orthorhombic Co3P in Cmcm, no. 63 by r²SCAN -> shear modulus μ 107 GPa, modulus of elasticity 274 GPa
tetragonal MgGeP2 in P-4m2, no. 115 by r²SCAN -> shear modulus μ 34 GPa, modulus of elasticity 88 GPa
Cu3In in Pm-3m by r2SCAN+rVV10 -> shear modulus μ 42 GPa, modulus of elasticity 114 GPa
CaLu3AlSiO9 in P21/c by r²SCAN -> shear modulus μ 70.7 GPa, modulus of elasticity 181 GPa
tetragonal ScHf4MoTc2O in P4/mmm, no. 123 by r²SCAN -> shear modulus μ 71 GPa, modulus of elasticity 187 GPa
trigonal NaAgZn4Sc2O8 in P-3m1, no. 164 by r²SCAN -> shear modulus μ 46 GPa, modulus of elasticity 123 GPa
tetragonal LiBaGaP2 in I-4m2, no. 119 by r²SCAN -> shear modulus μ 36 GPa, modulus of elasticity 89 GPa
orthorhombic K2LiVO4 in P212121, no. 19 by GGA-PBEsol -> shear modulus μ 11 GPa, modulus of elasticity 31 GPa
cubic Gd3YO6 in Ia-3, no. 206 by r²SCAN -> shear modulus μ 60 GPa, modulus of elasticity 158 GPa
trigonal Nb4Be2C5 in P-3m1, no. 164 by r²SCAN -> shear modulus μ 220 GPa, modulus of elasticity 525 GPa
raspite (PbWO4) by r²SCAN -> shear modulus μ 29 GPa, modulus of elasticity 75 GPa
monoclinic ScMnCo2Si2 in P21/m, no. 11 by r²SCAN -> shear modulus μ 98 GPa, modulus of elasticity 241 GPa